{"formula": "B2C2Mg", "sg": "Cmce", "xc": "DFT-r2SCAN", "lattice thermal conductivity along the a axis at 300 K from the Boltzmann transport equation with r2SCAN [W m-1 K-1]": 29.90, "κL along b at 300 K (r2SCAN, phonon BTE) [W m-1 K-1]": 34.83, "lattice thermal conductivity along [001] at 300 K obtained by solving the BTE with r2SCAN force constants [W m-1 K-1]": 10.72, "MFP below which phonons contribute 50% of κ_lat at 300 K (r²SCAN, BTE) [nm]": 19.7, "isotope-pure κph at T = 300 K, averaged over directions (BTE, r2SCAN) [W m-1 K-1]": 28.18, "4ph scattering rate Γ_4ph normalised by the total rate for heat-carrying modes at 300 K (BTE with r2SCAN force constants) [%]": 3.8}
{"formula": "Ga2O9Tb4", "sg": "P21/c", "xc": "DFT-r2SCAN", "lattice thermal conductivity along the a axis at 300 K from the Boltzmann transport equation with r2SCAN [W m-1 K-1]": 2.85, "κL along b at 300 K (r2SCAN, phonon BTE) [W m-1 K-1]": 2.53, "lattice thermal conductivity along [001] at 300 K obtained by solving the BTE with r2SCAN force constants [W m-1 K-1]": 2.50, "MFP below which phonons contribute 50% of κ_lat at 300 K (r²SCAN, BTE) [nm]": 52.4, "isotope-pure κph at T = 300 K, averaged over directions (BTE, r2SCAN) [W m-1 K-1]": 2.58, "4ph scattering rate Γ_4ph normalised by the total rate for heat-carrying modes at 300 K (BTE with r2SCAN force constants) [%]": 9.0}
{"formula": "NiO3Pt", "sg": "R-3", "xc": "DFT-r2SCAN", "remark": "without scattering by spins", "lattice thermal conductivity along the a axis at 300 K from the Boltzmann transport equation with r2SCAN [W m-1 K-1]": 29.13, "κL along b at 300 K (r2SCAN, phonon BTE) [W m-1 K-1]": 29.13, "lattice thermal conductivity along [001] at 300 K obtained by solving the BTE with r2SCAN force constants [W m-1 K-1]": 19.32, "isotope-pure κph at T = 300 K, averaged over directions (BTE, r2SCAN) [W m-1 K-1]": 26.22, "r2SCAN Boltzmann-transport lattice thermal conductivity κl along the best-conducting direction at 300 K [W m-1 K-1]": 29.13}
{"formula": "AlBe3CuO5", "sg": "P63mc", "xc": "DFT-r2SCAN", "lattice thermal conductivity along the a axis at 300 K from the Boltzmann transport equation with r2SCAN [W m-1 K-1]": 109.53, "κL along b at 300 K (r2SCAN, phonon BTE) [W m-1 K-1]": 109.53, "lattice thermal conductivity along [001] at 300 K obtained by solving the BTE with r2SCAN force constants [W m-1 K-1]": 49.29, "MFP below which phonons contribute 50% of κ_lat at 300 K (r²SCAN, BTE) [nm]": 50.6, "isotope-pure κph at T = 300 K, averaged over directions (BTE, r2SCAN) [W m-1 K-1]": 92.40, "4ph scattering rate Γ_4ph normalised by the total rate for heat-carrying modes at 300 K (BTE with r2SCAN force constants) [%]": 4.8}
{"formula": "As2Be8GeSe7Si2", "sg": "Pmm2", "xc": "DFT-r2SCAN", "lattice thermal conductivity along the a axis at 300 K from the Boltzmann transport equation with r2SCAN [W m-1 K-1]": 62.29, "κL along b at 300 K (r2SCAN, phonon BTE) [W m-1 K-1]": 61.17, "lattice thermal conductivity along [001] at 300 K obtained by solving the BTE with r2SCAN force constants [W m-1 K-1]": 29.38, "MFP below which phonons contribute 50% of κ_lat at 300 K (r²SCAN, BTE) [nm]": 133.9, "isotope-pure κph at T = 300 K, averaged over directions (BTE, r2SCAN) [W m-1 K-1]": 70.87, "4ph scattering rate Γ_4ph normalised by the total rate for heat-carrying modes at 300 K (BTE with r2SCAN force constants) [%]": 6.1}
{"formula": "Na2TaNbO4", "sg": "Pmma", "xc": "DFT-r2SCAN", "lattice thermal conductivity along the a axis at 300 K from the Boltzmann transport equation with r2SCAN [W m-1 K-1]": 6.51, "κL along b at 300 K (r2SCAN, phonon BTE) [W m-1 K-1]": 41.93, "lattice thermal conductivity along [001] at 300 K obtained by solving the BTE with r2SCAN force constants [W m-1 K-1]": 27.33, "MFP below which phonons contribute 50% of κ_lat at 300 K (r²SCAN, BTE) [nm]": 61.6, "isotope-pure κph at T = 300 K, averaged over directions (BTE, r2SCAN) [W m-1 K-1]": 25.27, "4ph scattering rate Γ_4ph normalised by the total rate for heat-carrying modes at 300 K (BTE with r2SCAN force constants) [%]": 5.0}
{"formula": "Cl3OPr2", "sg": "C2/m", "xc": "r2SCAN+rVV10", "lattice thermal conductivity along the a axis at 300 K from the Boltzmann transport equation with r2SCAN [W m-1 K-1]": 2.36, "κL along b at 300 K (r2SCAN, phonon BTE) [W m-1 K-1]": 6.13, "lattice thermal conductivity along [001] at 300 K obtained by solving the BTE with r2SCAN force constants [W m-1 K-1]": 2.22, "MFP below which phonons contribute 50% of κ_lat at 300 K (r²SCAN, BTE) [nm]": 35.4, "isotope-pure κph at T = 300 K, averaged over directions (BTE, r2SCAN) [W m-1 K-1]": 3.79, "4ph scattering rate Γ_4ph normalised by the total rate for heat-carrying modes at 300 K (BTE with r2SCAN force constants) [%]": 5.0}
{"formula": "Co3RhSn3Ge3Te6", "sg": "R-3", "xc": "DFT-r2SCAN", "lattice thermal conductivity along the a axis at 300 K from the Boltzmann transport equation with r2SCAN [W m-1 K-1]": 3.39, "κL along b at 300 K (r2SCAN, phonon BTE) [W m-1 K-1]": 3.39, "lattice thermal conductivity along [001] at 300 K obtained by solving the BTE with r2SCAN force constants [W m-1 K-1]": 3.12, "MFP below which phonons contribute 50% of κ_lat at 300 K (r²SCAN, BTE) [nm]": 73.2, "isotope-pure κph at T = 300 K, averaged over directions (BTE, r2SCAN) [W m-1 K-1]": 3.37, "4ph scattering rate Γ_4ph normalised by the total rate for heat-carrying modes at 300 K (BTE with r2SCAN force constants) [%]": 6.0}
{"formula": "Zn2Ge3O8", "sg": "P4332", "xc": "DFT-r2SCAN", "lattice thermal conductivity along the a axis at 300 K from the Boltzmann transport equation with r2SCAN [W m-1 K-1]": 10.97, "κL along b at 300 K (r2SCAN, phonon BTE) [W m-1 K-1]": 10.97, "lattice thermal conductivity along [001] at 300 K obtained by solving the BTE with r2SCAN force constants [W m-1 K-1]": 10.97, "MFP below which phonons contribute 50% of κ_lat at 300 K (r²SCAN, BTE) [nm]": 146.9, "isotope-pure κph at T = 300 K, averaged over directions (BTE, r2SCAN) [W m-1 K-1]": 11.10, "4ph scattering rate Γ_4ph normalised by the total rate for heat-carrying modes at 300 K (BTE with r2SCAN force constants) [%]": 3.0}
{"formula": "ordered InAs0.25P0.75", "sg": "I-42m", "xc": "r2SCAN+rVV10", "lattice thermal conductivity along the a axis at 300 K from the Boltzmann transport equation with r2SCAN [W m-1 K-1]": 36.02, "κL along b at 300 K (r2SCAN, phonon BTE) [W m-1 K-1]": 36.02, "lattice thermal conductivity along [001] at 300 K obtained by solving the BTE with r2SCAN force constants [W m-1 K-1]": 29.67, "MFP below which phonons contribute 50% of κ_lat at 300 K (r²SCAN, BTE) [nm]": 728.8, "isotope-pure κph at T = 300 K, averaged over directions (BTE, r2SCAN) [W m-1 K-1]": 34.02, "4ph scattering rate Γ_4ph normalised by the total rate for heat-carrying modes at 300 K (BTE with r2SCAN force constants) [%]": 25.8}
{"formula": "Ag2ZnGeTe4", "sg": "Pc", "xc": "r2SCAN+rVV10", "lattice thermal conductivity along the a axis at 300 K from the Boltzmann transport equation with r2SCAN [W m-1 K-1]": 1.05, "κL along b at 300 K (r2SCAN, phonon BTE) [W m-1 K-1]": 0.85, "lattice thermal conductivity along [001] at 300 K obtained by solving the BTE with r2SCAN force constants [W m-1 K-1]": 0.80, "MFP below which phonons contribute 50% of κ_lat at 300 K (r²SCAN, BTE) [nm]": 52.0, "isotope-pure κph at T = 300 K, averaged over directions (BTE, r2SCAN) [W m-1 K-1]": 0.91, "4ph scattering rate Γ_4ph normalised by the total rate for heat-carrying modes at 300 K (BTE with r2SCAN force constants) [%]": 18.7}
{"formula": "AgInO8Se2", "sg": "C2/m", "xc": "DFT-r2SCAN", "lattice thermal conductivity along the a axis at 300 K from the Boltzmann transport equation with r2SCAN [W m-1 K-1]": 0.94, "κL along b at 300 K (r2SCAN, phonon BTE) [W m-1 K-1]": 1.67, "lattice thermal conductivity along [001] at 300 K obtained by solving the BTE with r2SCAN force constants [W m-1 K-1]": 0.80, "MFP below which phonons contribute 50% of κ_lat at 300 K (r²SCAN, BTE) [nm]": 3.0, "isotope-pure κph at T = 300 K, averaged over directions (BTE, r2SCAN) [W m-1 K-1]": 1.14, "4ph scattering rate Γ_4ph normalised by the total rate for heat-carrying modes at 300 K (BTE with r2SCAN force constants) [%]": 28.8}